Calculated properties

Crystal; Space group; System; Theory; Remark; Result
(20-1)-oriented Th2CI3 surface; C2/m, monoclinic; -; r²SCAN+D4; -; work function 3.48 eV
Gd2CuO4; I4/mmm; (102) surface; r²SCAN; may be polar; surface energy γ 1.17 J/m²
InSbSe; C2/m, monoclinic; -; r²SCAN+rVV10; -; volume per atom 28.2 Å3/atom
Sr7ZnTa32O88; P312, trigonal; -; r²SCAN; -; volume per atom 13.0 Å3/atom
Au2CdIn; Pm, monoclinic; -; r²SCAN; -; volume per atom 20.5 Å3/atom
VCoGe; Pnma; -; r²SCAN; -; "maximum atomic magnetic moment μ_max 1.52 μB; volume magnetization μ_0M 0.00 T; absolute value of the spin polarization at E_F 0.00 %; energy of the lowest non-ferromagnetic order relative to the ferromagnetic state -36 meV per magnetic atom"
Y5Si3N9; Cmce; -; r²SCAN; -; magnetization M 0.00 μ_B/atom
LaSi2 (lanthanum disilicide); P6/mmm, hexagonal; (11-20) surface plane; r²SCAN; -; surface energy γ 0.72 J/m²
(211)-oriented Ga4GeSb2Te surface; I-42m, tetragonal; -; r²SCAN; -; surface energy γ 0.65 J/m²
Ac2Ga2Te; R-3m, rhombohedral; -; r²SCAN+rVV10; -; magnetization M 0.00 μ_B/atom
Hf2Ge; I4/mcm, tetragonal; -; GGA-PBEsol; -; bulk modulus K 143 GPa
CuIn24As7Te24; P1, triclinic; -; r²SCAN+rVV10; -; bulk modulus K 32 GPa